Simulation summary

rhombohedral TaNi2LaO6 (R3, rhombohedral) was studied in r²SCAN, where its effective mass of electrons equals 3.27 m0.
Within rVV10, rhombohedral ZrTeFI (R3m, rhombohedral) (remark: doubtful) is found to have an effective mass of electrons of 1.55 m0.